Simulation summary

According to LAK + Landauer transport, Ti at the Σ9 (221)[1-10] symmetric tilt boundary in body-centred cubic Mo (substituting for Mo, 1.12 solute atoms per nm²) (remark: the same calculation in r2SCAN missed its lab check on pure metals' clean boundaries; may not be converged) has a specific resistance added to the clean boundary's of -0.092 fΩ m², a specific resistance of 0.852 fΩ m², a mean electron reflection probability of 49.5 % and a Landauer conductance per area of 0.5811 ×10¹⁵ S/m².
According to PBE0-D3(BJ)/SMD//B3LYP-D4, Si–N bond cleavage in the silicon nitride cluster model Si(OH)3-NHSi(OH)3 by F⁻ with NH4⁺ in aqueous solution (3 further explicit waters, etchant at 1 mol/L, its parts already together, associative path) (remark: this method missed its lab check; ωB97M-V's Si-N barriers are far below those from measured etch rates) has a Gibbs energy barrier at 25 °C (largest rise from the reactants or any minimum reached first) of 39.1 kJ/mol and a log10 of the Eyring rate per bond in s⁻¹ (25 °C, 1 mol/L of preassociated etchant) of 5.9.
According to r²SCAN, an O atom (bonded to 1 In, 1 Ga and 1 Zn; 3.75 Å from the defect) at an O vacancy (charge +2; the missing O was bonded to 3 In and 1 Zn; nearest metals Zn at 2.1 Å, In at 2.3 Å, In at 2.4 Å, In at 2.6 Å and Ga at 3.8 Å) in a-In–Ga–Zn–O with cation ratio In:Ga:Zn = 3:1:1 (remark: such values missed their lab check; a learned potential made the glass; the sign means little, as η is near 1) has a quadrupole coupling C_Q of ¹⁷O of -3.66 MHz and a field-gradient asymmetry η of 0.98.
At the r²SCAN+rVV10//rev-vdW-DF2 level, Zr(CH3O)(MeCp)2 adsorbed on Si-terminated ZrSi2(021) (axes c < a < b) (remark: the same calculation in rev-vdW-DF2 missed its lab check) shows a formation energy (against Zr(s), CH4(g), H2O(g) and H2(g)) of 10.31 eV.
At the HSE level, a Cd atom occupying an In lattice site paired with a Cd atom occupying an In lattice site (Cd_In–Cd_In) in zinc-blende indium phosphide [#216] (charge -1, spin 1/2, about C2v symmetry, nucleus: Cd with 4 P at 2.54 to 2.60 Å, part of the defect, 2.6 Å from the atom with the most spin, mean of 2 alike) (remark: probably depends on the cell's size) shows a net spin on the atom (in its Voronoi cell) of 0.029 electrons, a net s spin on the atom (in its PAW sphere) of -0.005 electrons, a net p spin on the atom (in its PAW sphere) of 0.015 electrons, a net d spin on the atom (in its PAW sphere) of 0.013 electrons and a net f spin on the atom (in its PAW sphere) of 0.001 electrons.
According to transition-state theory with Eckart tunneling on PBE0-D3(BJ)//ωB97X-D3(BJ), the gas-phase reaction Hf(CH3O)(MeCp)2(CH3) + SiH3NHSiH3 → Hf(N(SiH3)2)(CH3O)(MeCp)2 + CH4 (second reactant: a molecular model of an imide bridge; surface modeled: silicon nitride) (remark: not checked against measurements) has a log10 of the rate constant in cm³ molecule⁻¹ s⁻¹ (100 °C, high-pressure limit) of -26.7, a log10 of the rate constant in cm³ molecule⁻¹ s⁻¹ (200 °C, high-pressure limit) of -24.7, a log10 of the rate constant in cm³ molecule⁻¹ s⁻¹ (300 °C, high-pressure limit) of -23.3 and a log10 of the rate constant in cm³ molecule⁻¹ s⁻¹ (400 °C, high-pressure limit) of -22.3.
According to rev-vdW-DF2, a 5-atom Sb cluster on hydroxylated α-Al2O3(0001), with 15.3 bridging OH per nm² (lowest form found, unreacted with the surface) (remark: the same calculation in r2SCAN+rVV10 missed its lab check) has a binding energy per atom against isolated adatoms (positive if bound) of 1.80 eV, an energy to detach one atom as an isolated adatom of 1.16 eV, a binding energy per atom against free atoms (positive if bound) of 2.41 eV and an energy to split into adsorbed clusters of 3 and 2 atoms of 1.61 eV.
According to HSE, an Y atom occupying a Zr lattice site paired with a F atom occupying an O lattice site (Y_Zr–F_O) in m-zirconium dioxide (in its lowest form at each charge) (remark: the supercell may bias an open shell's anisotropy; not checked against measurements) has a transition level above the valence band top at a hydrostatic volume change of -1.5% (+1/0) of 0.312 eV, a transition level above the valence band top at a hydrostatic volume change of +1.5% (+1/0) of 0.315 eV, a transition level above the valence band top at -2% biaxial strain in the (001) plane (+1/0) of 0.337 eV, a transition level above the valence band top at +2% biaxial strain in the (001) plane (+1/0) of 0.323 eV, a transition level above the valence band top at -1% strain under uniaxial stress along [100] (+1/0) of 0.320 eV and a transition level above the valence band top at +1% strain under uniaxial stress along [100] (+1/0) of 0.286 eV.
At the r²SCAN+rVV10//rev-vdW-DF2 level, TiF4 adsorbed on the Al-terminated Al3Ti(110) surface pre-covered by 15.0 F nm⁻² (1.4 nm² cell) (remark: the same calculation in rev-vdW-DF2 missed its lab check on clean surfaces; the surface itself rearranges; an adsorbed state may be short-lived; the layer has a lower arrangement that the search missed; may include a further rebuilding of the surface) shows an adsorption energy (negative if bound) of -0.47 eV.
According to binary-encounter-Bethe (BEB) theory on Hartree-Fock orbitals with an ωB97M-V threshold, gaseous CrO2(OEt)2 (name: diethoxodioxochromium) (remark: not checked against measurements; its ionization threshold is unsure) has a total electron-impact ionization cross section at 100 eV of 17.7 Å², a total electron-impact ionization cross section at 200 eV of 15.1 Å², a total electron-impact ionization cross section at 500 eV of 9.41 Å² and a total electron-impact ionization cross section at 1000 eV of 5.85 Å².
According to r²SCAN+rVV10//rev-vdW-DF2, the cleavage of CCCC(CF3)O* into CCCC(CF2)O* and F* on the Al/Cu-terminated (101) surface of θ-phase CuAl2 (remark: not checked against measurements; the surface itself rearranges) has a reaction energy (each species adsorbed separately) of -1.07 eV.
According to HSE06//r²SCAN+rVV10, Si(111), with one OH on each top Si atom, after replacing 0.9 OH per nm² by F (1.15 nm² cell) (remark: r2SCAN+rVV10 missed its lab check on level shifts) has a highest occupied level of the slab's upper half (relative to vacuum) of -4.92 eV and a lowest unoccupied level of the slab's upper half (relative to vacuum) of -3.38 eV.
According to LDA on r²SCAN+rVV10 geometries, a free-standing (0001) film of 7 cation layers cut from wurtzite (P63mc) ZnO (2×2 cell, with 2 × (OH⁻ added on the positive face and H⁺ added on the negative face), doped with 1 Mg for Zn per 36 Å² cell, dopants in the middle layers) (remark: not checked against measurements) has a solution energy (taking up rock-salt MgO and giving off wurtzite ZnO) of 0.259 eV per Mg.
At the PBEsol on r²SCAN geometries level, Si on Mo's site in Mo2C [Pbcn] (rich limits set by the pure elements or spontaneous vacancies, ignoring other compounds) (remark: not checked against measurements) shows a solution energy (Mo-rich, Si from bulk Si) of 1.76 eV and a solution energy (C-rich, Si from bulk Si) of 1.45 eV.
According to PBEsol on HSE06 geometries, an Al vacancy paired with a Ga atom occupying an Al lattice site (V_Al–Ga_Al) in w-aluminum nitride (charge -1, spin 1, about C1 symmetry, nucleus: Al with 4 N at 1.87 to 1.89 Å, 1.87 Å from the atom with the most spin) (remark: the isotropic part lacks core polarization) has an isotropic ²⁷Al hyperfine coupling a of -11.0 MHz and an axial ²⁷Al hyperfine coupling b (A∥ = a + 2b) of 0.43 MHz.
According to PW6B95-D3(BJ)//ωB97X-D3(BJ), the formation of Ta(SiHCl2)(CH3)3Cl from Ta(CH3)3Cl2 and SiHCl via gas-phase insertion (remark: the same calculation in ωB97M-V missed its lab check on transition metals' reaction enthalpies) has a reaction enthalpy at 298 K of -127.6 kJ/mol.
According to r²SCAN, I-substituted CdTe (F-43m, 3.12% I occupancy on the Te site, 4.5×10²⁰ cm⁻³) (periodic array of neutral dopants, at the undoped r2SCAN+rVV10 lattice, no spin-orbit coupling) (remark: not checked against measurements) has a dopant scattering potential for electrons (rms matrix element times cell volume, between states 0.48 Å⁻¹ apart and 1.21 eV from the band edge) of 9 eV Å³.
At the HSE06 + one-dimensional multiphonon theory level, Al on Si's site next to C on Si's site in beta-Si3N4 [P63/m] (net spin 1 μB at charge 0 and 0 μB at charge -1, in a metastable form at charge 0) (remark: from an extrapolated curve; near or past the s-wave limit, so it only shows fast capture; such values missed their lab check badly, and real capture can be far faster) shows a direct multiphonon capture cross-section at 300 K (hole capture at charge -1) of 2.4e-13 cm², a direct multiphonon capture cross-section at 150 K (hole capture at charge -1) of 4.9e-13 cm², a direct multiphonon capture cross-section at 450 K (hole capture at charge -1) of 1.6e-13 cm², a direct multiphonon capture coefficient at 300 K (hole capture at charge -1) of 2.8e-06 cm³/s and an activation energy of the capture cross-section near 300 K (hole capture at charge -1) of -0.03 eV.
At the HSE06-D3(BJ)//r²SCAN+rVV10 level, the reaction Y(NMe2)2* + F* + Ga(NMe2)3(g) → Y(NMe2)3* + GaF(NMe2)2(g) at a top Y atom (originally bonded to 3 O and 3 F) on fluorinated (111) facet of bixbyite Y2O3 carrying 3.1 F per square nanometre (1.94 nm² cell) (remark: not checked against measurements; a state may be metastable) shows a reaction energy of the ligand's uptake of 1.58 eV.
According to r²SCAN, an O atom (bonded to 4 In; 2.88 Å from the defect) at an O vacancy holding two H (charge 0; as two H on metals; the missing O was bonded to 3 In; nearest metals In at 2.0 Å, In at 2.1 Å, In at 2.2 Å, In at 3.3 Å and Zn at 3.3 Å) in indium zinc oxide (amorphous, 5 In per 1 Zn) (remark: such values missed their lab check; a learned potential made the glass) has a quadrupole coupling C_Q of ¹⁷O of -3.25 MHz and a field-gradient asymmetry η of 0.57.
According to r²SCAN, Na on Nb's site in NbAl3 [I4/mmm] has a Bader charge of Na of 0.74 e, a magnetic moment of Na of 0 μB, a relaxation volume of 7.7 Å³ and a shortest Na-Al distance of 2.75 Å.
According to HSE06-D3(BJ)//r²SCAN+rVV10, the etch step (*O)SiF3 + PF3(g) → *OPF2 + SiF4(g) (PF3 breaking the last Si-O back bond; once the site has reacted with 1 HF) on (0001) face of alpha-quartz SiO2 bearing 9.7 geminal silanols per square nanometer (1.44 nm² cell) (remark: not checked against measurements; a better way to the gas may need less) has a desorption energy of the gaseous product of 0.27 eV.
At the harmonic transition-state theory on RPBE//rev-vdW-DF2 level, the surface reaction Ni(PF3)4_ads → Ni(PF3)3_ads + PF3_ads on Ni2Al3(10-11), Al termination (remark: only an estimate, as no saddle converged; the reactant is unbound in this method, so this means little) shows a log10 of the forward rate constant in s⁻¹ (200 °C) of -2.0, a log10 of the forward rate constant in s⁻¹ (300 °C) of 0.6 and a log10 of the forward rate constant in s⁻¹ (400 °C) of 2.4.
According to LC-ωPBE-D3(BJ)/SMD//B3LYP-D4, the aqueous cleavage of the Ge-Ge bond of Ge(OGeH3)(GeH3)2-GeH3 (a cluster model of germanium under its native oxide) by HF (3 further explicit waters, etchant at 1 mol/L, direct path with no adduct) (remark: this method missed its lab check; the change with temperature is unreliable; ωB97M-V's barriers for Ge and SiGe are far above those from measured etch rates) has a log10 of the Eyring rate per bond in s⁻¹ (80 °C, 1 mol/L of etchant) of -11.7.